DFT results

| Formula | Symmetry | System | Theory | Remark | Result | observed |
|---|---|---|---|---|---|---|
| hexagonal LiMg$_{7}$ | P$\bar{6}$m2 | Zn$_{Mg}$ (site 3 of 3), +0.5% (0001) epitaxial strain, dopant fraction 1/21 | PBEsol | - | density of states within about 0.4 eV of the Fermi level 0.379 states/eV per atom | - |
| α-ZrSi | Pnma | W$_{Zr}$, 25% W-doped | PBE | - | density of states within about 0.4 eV of the Fermi level 0.504 states/eV per atom | - |
| diamond-cubic Ge | Fd-3m | - | PBEsol | - | Poisson's ratio (Hill average) 0.213; longitudinal speed of sound in a polycrystal 4.979 km/s; transverse speed of sound in a polycrystal 3.006 km/s; elastic Debye temperature 348.6 K | Poisson's ratio 0.26 (296 K), longitudinal speed of sound 5.41 km/s, transverse speed of sound 3.26 km/s, Debye temperature 360 K (3-layer polytype, calorimetric, fitted where Cm = half of 3R) |
| alpha-CdSO4 | Pmn2_1 | (100) slab, 6.5 Å thick film | r2SCAN+D3(BJ) | - | surface energy 0.61 J/m² | - |
| cubic LaH$_{2}$ | - | (110) surface, thickness t = 5.9 Å | PBE | - | density of states within about 0.2 eV of the Fermi level 0.386 states/eV per atom | - |
| tetragonal TiNiSi$_{4}$ | P4/mmm | Cu$_{Ni}$, 1/4 substitution | MACE-MPA-0 (machine-learned potential) | - | substitution energy 1.50 eV | - |
| ordered Mo$_{0.75}$W$_{0.25}$PBr | - | two-dimensional crystal | HSE06 | - | theoretical band gap 0.84 eV | - |
| triclinic ordered In$_{0.625}$Ga$_{0.375}$Se$_{0.625}$S$_{0.375}$ | P1 | neutral V$_{Se}$ (site 4 of 5), 32 atoms per supercell | PBE+D4 | - | theoretical widest gap near the Fermi level 0.667 eV; theoretical gap between filled and empty levels 0.667 eV | - |
| WS2 | - | sheet | r2SCAN | - | electron affinity 4.03 eV | - |
| orthorhombic RhCo | Pmmn | - | SevenNet-0 (machine-learned potential) | - | volume 12.7 Å³ per atom | - |
| wurtzite HgTe | - | (11$\bar{2}$0) surface, thickness t = 6.9 Å | HSE06 | - | theoretical smallest direct gap 1.800 eV | bulk HgTe (zincblende, F-43m): band gap 0.0 eV (298 K, zero-gap, direct) |
| orthorhombic CuSn$_{4}$ | Ccce | (110) surface, thickness t = 8.5 Å | PBEsol | - | density of states within about 0.2 eV of the Fermi level 0.423 states/eV per atom | - |
| HfSTe | P-6m2 | neutral Te vacancy, 24-atom cell | LDA | - | density of states within about 0.4 eV of the Fermi level 0.574 states/eV per atom | - |
| rhombohedral GaAl$_{6}$P$_{5}$As$_{2}$ | R3m | - | PBE | - | lattice constant a 3.939 Å; lattice constant c 67.53 Å | - |
| orthorhombic SbNbCl$_{4}$I$_{4}$ | Imm2 | - | PBE+D3(BJ) | - | lattice constant a 8.426 Å; lattice constant b 8.994 Å; lattice constant c 8.400 Å | - |
| orthorhombic ordered Sn$_{0.5}$Ge$_{0.25}$Si$_{0.25}$O$_{2}$ | Cmm2 | neutral V$_{Sn}$ (site 1 of 2), 24 atoms per supercell | PBE+D3(BJ) | - | theoretical widest gap near the Fermi level 1.355 eV; theoretical gap between filled and empty levels 0.000 eV | - |
| BiSb$_{3}$Te$_{6}$ | - | two-dimensional crystal | PBE | - | electron affinity 4.39 eV | - |
| orthorhombic GeSi$_{5}$ | Imm2 | (100) surface, d$_{slab}$ = 7.8 Å, hydrogen termination | PBEsol | - | ionization energy 4.60 eV | - |
| rock-salt VC | Fm-3m | Ti substituting for V, 12.5% Ti | PBEsol | - | density of states within about 0.4 eV of the Fermi level 0.498 states/eV per atom | - |
| Li5Al4 | C2/m | Pb substituting for Al (next to 3 Al and 11 Li), 1 in 32 | r2SCAN+rVV10 | - | density of states within about 0.4 eV of the Fermi level 0.143 states/eV per atom | - |
| orthorhombic TaV | Cmmm | - | PBEsol | - | density of states within about 0.2 eV of the Fermi level 1.717 states/eV per atom; mean Fermi velocity 3.915 10⁵ m/s | - |
| AlNbO4 | Pbcn | Cl substituting for O (next to 1 Al and 2 Nb), 1 in 32 | LAK | doubtful: it includes the strain energy of another functional's geometry | substitution energy 4.55 eV | - |
| hexagonal ordered Hf$_{0.5}$Zr$_{0.5}$N | P$\bar{6}$m2 | (11$\bar{2}$0) surface, thickness t = 6.3 Å | PBEsol | - | work function 3.86 eV | - |
| orthorhombic TaMo | Cmmm | - | PBE | - | volume 16.9 Å³ per atom | - |
| rhombohedral AgAl | R$\bar{3}$m | (10$\bar{1}$1) surface, thickness t = 7.7 Å | PW91 | doubtful | density of states within about 0.2 eV of the Fermi level 0.356 states/eV per atom | - |
| monoclinic Ti$_{2}$NbAl$_{9}$ | C2/m | Sn$_{Al}$ (site 1 of 4), 1/18 substitution | optB88-vdW | - | density of states within about 0.4 eV of the Fermi level 0.330 states/eV per atom | - |
| HgPb2Sn | Cm | (010) surface, 6.8 Å film | PBE | doubtful: it includes the strain energy of another functional's geometry | surface energy 0.25 J/m² | - |
| cubic ordered CuBr$_{0.75}$Cl$_{0.25}$ | P$\bar{4}$3m | - | PBEsol | - | electron effective mass 0.14 electron masses | - |
| monoclinic Hf$_{2}$ZrS$_{3}$Se$_{3}$ | Cm | - | PBE+D3(BJ) | - | theoretical band gap 0.43 eV | - |
| Co | - | (001) thin film, approximately 9 Å thick, with Cu on the outermost Co sites | RPBE | - | magnetic moment 0.97 μB per atom | - |
| anti-NiAs-type NbN | - | (10$\bar{1}$0) surface, thickness t = 10.1 Å | LDA | - | work function 4.31 eV | NbN (phase not stated): work function 3.92 eV |
| orthorhombic AlOCl | Pmmn | two-dimensional crystal, layer count 3 | PET-OMat-S+D3(BJ) (machine-learned potential) | - | cleavage energy 0.24 J/m² | - |